Calculated properties

Crystal, Symmetry, Method, Result
ISeSrTl, R3m, r2SCAN+rVV10, Vzz(Se) -0.015 ×10²¹ V/m²; EFG asymmetry parameter η at the Se site 0.00; Vzz(I) 5.03 ×10²¹ V/m²; EFG asymmetry parameter η at the I site 0.00; magnitude of CQ(I) 83.6 MHz; highest I NQR frequency 25.1 MHz
Zr6RhSn2, P-62m, r2SCAN, single-crystal elastic constant C11 187 GPa; single-crystal elastic constant C12 76.1 GPa; single-crystal elastic constant C13 94.0 GPa; single-crystal elastic constant C33 154 GPa; single-crystal elastic constant C44 70.7 GPa
Au4BaGa4, P42/nmc, r2SCAN, Fermi-level DOS including spin-orbit effects 0.40 per eV per atom
Br6InPbTl, P-31c, r2SCAN+rVV10, magnitude of CQ(In) 8.10 MHz; highest In NQR frequency 1.35 MHz; Vzz(Br) 21.4 ×10²¹ V/m²; EFG asymmetry parameter η at the Br site 0.92; magnitude of CQ(Br) 160 MHz; highest Br NQR frequency 90.4 MHz